DFT results

[PBE] LiBa2Si3 in P6/mmm: density = 3.75 g/cm³, energy above competing phases = 29 meV/atom, cohesive energy = 3.59 eV/atom, states at Fermi level = 0.33 per eV per atom
[PBE] Pa2CsAs3 in P-3m1, #164: volume = 30 Å³ per atom
[HSE06, with the vacuum from r²SCAN+rVV10] CuAlTe2 in P-4m2, (001) surface: ionisation energy by HSE06 = 4.96 eV, electron affinity by HSE06 = 3.30 eV
[VASP (PBEsol)] InP with 1.5×10¹³ cm⁻³ Hg at +0.6% strain (remark: the next with an even envelope): splitting to the next level = 25.8 meV
[r2SCAN] HfO2: the (−111) surface of monoclinic HfO2 with 5 F and 1 H added, and 2 O removed, structure 7e9d58: energy from the start = -0.40 eV
[r²SCAN+rVV10] LuPt2Si2 in I4/mmm, (103) surface: work function = 4.4 eV
[r2SCAN] Al2O3: the α-Al2O3(0001) surface with 2 F, 2 O and 2 H added, structure 7d326b: energy from the start = -1.33 eV
[HSE06] CdI in I4/mmm: calculated least direct gap = 1.23 eV
[PBE] CsRh2As2 in I4/mmm: energy of formation = -0.6 eV per atom
[PBE] ScZrTe4 in P2/m: energy of formation = -0.9 eV per atom
[r2SCAN] Pd2Sr3As2 in Imm2, #44, (0 0 1) slab: surface energy = 0.4 J/m²
[r2SCAN] GdOBr in P-6m2: volume = 20 Å³ per atom
[VASP (PBEsol with hybrid band edges)] CuBr, doped with 10^19.4 cm⁻³ Li, grown at 212 °C with anion share 1 and 10^−3 bar of hydrogen, annealed at 200 °C (remark: hydrogen from H2 or its compound with the anion, whichever gives it the lower chemical potential): log10 of the holes per cm³ = 15.60, log10 of the compensating charge per cm³ = 19.36, supersaturation = -0.248 eV
[PBEsol] Rh5Sc2B2Sb in P4/mbm, #127: energy of formation = -0.8 eV per atom
[our DFT code (r²SCAN)] GaSe grown at 600 °C (anion share 1) with Be at a doping level of 10^17.5 cm⁻³: log10 of the holes per cm³ = 16.73, acceptor level = 0.178 eV, log10 of the compensating charge per cm³ = 12.23, supersaturation = 0.138 eV
[r²SCAN+rVV10] CsSbSe2 in P21/c, #14: density = 4.87 g/cm³, energy above competing phases = -19 meV/atom, cohesive energy = 3.09 eV/atom [experiment: density 4.92 g/cm³ (direct density measurement)]